DFT results

crystal  space group  functional  calculated bandgap [eV]
CuNiF₆  P1̄  r2SCAN  0.0